compound  space group  observed  theory  formation energy [eV atom⁻¹]
CuGa2O6P  C2/c  -  HSE06 hybrid DFT  -1.90
zinc tin diarsenide  P-4m2  ZnSnAs2 (I-42d): formation enthalpy = -58.6 kJ/mol  r2SCAN+rVV10  -0.25
Ge7Hf6Se7  I4/mmm  -  r2SCAN meta-GGA  -0.93
CsRbSiTe3  P2/m  -  r2SCAN+rVV10  -0.81